Calculations on an interstitial Pt in OSG (SiCOH) (a quarter of bridging linkages CH$_{2}$) (q = -1, ensemble mean over amorphous models, lowest-energy site in each) with r2SCAN (remark: this method missed its lab check; the glass is a bond-switching model) yield a nearest-neighbour distance from Pt of 1.77 Å.

With r2SCAN, we obtain for an extra Pt atom in amorphous Si2N2O (charge 0, mean over cells' lowest sites) (remark: this method missed its lab check; a learned potential made the glass; the guest binds to a flaw of the glass in some cells) a nearest-neighbour distance from Pt of 2.10 Å.